DFT results

Task: estimate the hybrid DFT (HSE06) result for a neutral Zn interstitial in Cd₅S₅TeZn [P3m1, no. 156] (36-atom cell, from the pure elements) (remark: doubtful: it includes the strain energy of another functional's geometry).
Answer: defect formation enthalpy ΔHf 1.85 eV

Q: What does DFT-PBEsol give for a neutral Hf vacancy defect (6-fold site) in C₃GeHf₄ [P6₃/mmc, no. 194] (48-atom cell, from the pure elements) (remark: doubtful)?
A: The defect formation enthalpy ΔHf is 8.66 eV.

Task: estimate the r2SCAN+D3(BJ)+SOC result for a neutral Pt vacancy defect in MgPt₂W [P4/mmm, no. 123] (32-atom cell, from the pure elements).
Answer: defect formation enthalpy ΔHf 3.08 eV

Q: What does PET-OMat-S (machine-learned potential) give for neutral antisite Co on the Pt sublattice in Co₄NiPt [P6/mmm, no. 191] (36-atom cell, from the pure elements)?
A: The defect formation enthalpy ΔHf is 0.60 eV.

Q: What does rVV10 give for a neutral Ta vacancy defect (site 2 of 2) in Hf₃S₃Se₇Ta₂ [P3m1, no. 156] (45-atom cell, from the pure elements) (remark: doubtful)?
A: The defect formation enthalpy ΔHf is 2.86 eV.

Q: What does MACE-MPA-0 (machine-learned potential) give for a neutral Rh vacancy in RhNi [I41/amd] (36-atom cell, Rh-rich)?
A: The defect formation enthalpy ΔHf is 1.70 eV.

Task: estimate the BEEF-vdW result for a neutral Si vacancy defect (site 3 of 4) in GeSi₄Sn₃ [P3m1, no. 156] (32-atom cell, from the pure elements) (remark: doubtful: it includes the strain energy of another functional's geometry).
Answer: defect formation enthalpy ΔHf 1.30 eV

Q: What does r2SCAN+SOC give for a neutral Pd interstitial in CaSc2Pd2 [P4/mbm] (30-atom cell, from the pure elements) (remark: doubtful: it includes the strain energy of another functional's geometry)?
A: The defect formation enthalpy ΔHf is -0.95 eV.

Task: estimate the DFT (r2SCAN) result for a neutral H interstitial defect in MoNi₈ [I4/mmm, no. 139] (27-atom cell, Mo-rich).
Answer: defect formation enthalpy ΔHf 0.01 eV

Task: estimate the DFT-PBEsol result for a neutral S vacancy defect (site 1 of 2) in Cd₂SSe [I2₁2₁2₁, no. 24] (32-atom cell, from the pure elements).
Answer: defect formation enthalpy ΔHf 2.77 eV

Task: estimate the PET-MAD-S 1.6 (machine-learned potential) result for neutral antisite Rb on the Fr sublattice in BiF₆Fr₂Rb [Fm3̄m, no. 225] (40-atom cell, from the pure elements) (remark: doubtful: the cell's symmetry or starting geometry may have kept it from a lower structure).
Answer: defect formation enthalpy ΔHf 0.25 eV

Task: estimate the hybrid DFT (HSE06) result for neutral antisite In on the Al sublattice in Al₂InN₆Sc₃ [P3̄m1, no. 164] (48-atom cell, from the pure elements) (remark: doubtful: it includes the strain energy of another functional's geometry).
Answer: defect formation enthalpy ΔHf 3.37 eV

Q: What does vdW-DF-cx give for neutral antisite Ga on the Ta sublattice (14-fold site) in B₂GaTa₅ [Fmmm, no. 69] (32-atom cell, from the pure elements) (remark: doubtful: it includes the strain energy of another functional's geometry)?
A: The defect formation enthalpy ΔHf is 1.24 eV.

Q: What does hybrid DFT (HSE06) give for neutral antisite Pt on the W sublattice (next to 8 Pt and 4 W) in PtW [Amm2, no. 38] (36-atom cell, Pt-rich) (remark: doubtful: it includes the strain energy of another functional's geometry)?
A: The defect formation enthalpy ΔHf is 0.35 eV.

Q: What does r2SCAN+D3(BJ) give for neutral antisite Hf on the vanadium sublattice (next to 3 Se and 3 Te) in Hf₃Se₉TeV₂ [P3m1, no. 156] (45-atom cell, from the pure elements) (remark: doubtful: it includes the strain energy of another functional's geometry)?
A: The defect formation enthalpy ΔHf is -1.95 eV.

Task: estimate the DFT (r2SCAN) result for a neutral Ta interstitial in HfTa3C2 [P63/mmc] (48-atom cell, from the pure elements).
Answer: defect formation enthalpy ΔHf 6.56 eV

Q: What does DFT-PBEsol give for neutral antisite Al on the Pt sublattice (next to 8 Pt and 4 Ta) in AlPt₆Ta [P4/mmm, no. 123] (32-atom cell, from the pure elements)?
A: The defect formation enthalpy ΔHf is 0.56 eV.

Q: What does DFT (r2SCAN) give for a neutral N vacancy (site 4 of 4) in Y3Sc5N8 [P2/m] (32-atom cell, from the pure elements)?
A: The defect formation enthalpy ΔHf is 3.83 eV.

Task: estimate the r2SCAN+rVV10 result for a neutral V-on-Mn antisite in VWMoMn [F-43m] (32-atom cell, from the pure elements) (remark: doubtful: the cells may be in different spin or electronic states, so their differences needn't come from the stated change).
Answer: defect formation enthalpy ΔHf -1.06 eV

Q: What does PET-OMat-S (machine-learned potential) give for a neutral I vacancy in PrBi2O4I [P4/mmm] (32-atom cell, from the pure elements)?
A: The defect formation enthalpy ΔHf is 1.74 eV.

Task: estimate the MACE-MPA-0 (machine-learned potential) result for a neutral N vacancy defect (next to 4 Ti and 2 Zr) in CrN₄Ti₂Zr [P4/mmm, no. 123] (32-atom cell, from the pure elements).
Answer: defect formation enthalpy ΔHf 2.67 eV

Q: What does PET-OMat-S (machine-learned potential) give for neutral antisite Ca on the Sn sublattice in Ca₃Sn [P6₃/mmc, no. 194] (24-atom cell, Sn-rich)?
A: The defect formation enthalpy ΔHf is 3.86 eV.

Task: estimate the hybrid DFT (HSE06) result for a neutral O interstitial in orthorhombic KNbO₃ (30-atom cell, from the pure elements) (remark: doubtful: it includes the strain energy of another functional's geometry).
Answer: defect formation enthalpy ΔHf 1.82 eV

Q: What does MACE-MPA-0+D3(BJ) (machine-learned potential) give for a neutral O interstitial in GeO₆SiSn [P312, no. 149] (27-atom cell, from the pure elements)?
A: The defect formation enthalpy ΔHf is 3.75 eV.